Computed values

| Compound | Symmetry | Case | measured | Theory | Remark | Result |
|---|---|---|---|---|---|---|
| 3C-SiC (F-43m) with Bi on 1.56% of the Si sites (7.6×10²⁰ cm⁻³) | - | periodic array of neutral dopants, at the undoped r2SCAN lattice, no spin-orbit coupling | - | r2SCAN | the same calculation in HSE06 missed its lab check | calculated band gap change of the undoped host at the same electron concentration in a jellium background -0.006 eV; optical effective mass m*_opt of the dopant-free host with as many extra electrons and a uniform neutralizing background 0.343 m_0; unscreened free-carrier plasma energy of the undoped crystal with as many electrons and a uniform neutralising background 1.74 eV |
| amorphous In-Ga-Zn-O (In:Ga:Zn = 4:2:3) | - | O atom (bonded to 2 In and 1 Ga; 3.92 Å from the defect) at interstitial H (charge +1; as a hydroxyl; nearest metals Zn at 2.4 Å, In at 2.5 Å, Zn at 2.5 Å, In at 2.6 Å and In at 2.6 Å) | - | LAK on r2SCAN geometries | such values missed their lab check; a learned potential made the glass | nuclear quadrupole coupling constant C_Q of ¹⁷O 4.30 MHz |
| organosilicate glass (SiCOH) with one methyl group to three Si (modelled as Si30C10O55H30) | - | reaction Si-O + NH3 → Si-NH2 + H-O of one molecule with one Si-O bond, at one 1.61 Å bond picked as typical, with the attacked Si bonded to 4 O, and the leaving O to 2 Si at an angle of 132° to the bond | - | PBE0-D3(BJ) on r2SCAN+rVV10 geometries | barely checked against measurements; the glass is a bond-switching model; probably about 0.2 eV too low, to judge by coupled cluster on molecules | reaction barrier measured from the free molecule and the empty glass 1.66 eV; transition-state energy above the molecule's lowest state beside the bond 1.98 eV |
| am-InGaZnO4 | - | O atom (bonded to 2 Ga and 1 Zn; 3.92 Å from the defect) at interstitial H (charge -1; as a hydroxyl; nearest metals Zn at 2.3 Å, Zn at 2.5 Å, Zn at 2.6 Å, In at 2.7 Å and Ga at 3.3 Å) | - | r2SCAN | such values missed their lab check; a learned potential made the glass; it may ionize in a larger cell; metals trap two of the electrons, and in HSE06 such forms are almost never as stable as charge +1 | nuclear quadrupole coupling constant C_Q of ¹⁷O 5.42 MHz; EFG asymmetry parameter η 0.48 |
| scission of AlH3I* into AlH3* and I* on γ-TiAl(110) terminated by Al | - | - | - | rev-vdW-DF2 | this method puts whole depositions too far uphill; a bond is so stretched that an adsorbate may be little more than its pieces | ΔE_rxn (species adsorbed separately) 0.48 eV |
| the reaction SiFCH3* → CH3* + SiF* on Ir(111) | - | - | - | RPBE//rev-vdW-DF2 | - | transition-state energy relative to the adsorbed reactant 0.57 eV |
| monoclinic ZrO2 | - | (C(O)–C(O)) defect complex, charge +4, at a 3-fold site of O, C1 symmetry, local vibrational mode: the 2nd highest of 3 | - | HSE06 at r2SCAN's lattice | its lab check passed, but had no case like this | harmonic wavenumber 1123 cm-1 |
| Pb | Fm-3m, cubic | - | a = 4.95 Å (polycrystal, 298 K, X-ray powder diffraction) | PBEsol | - | lattice parameter a 4.934 Å |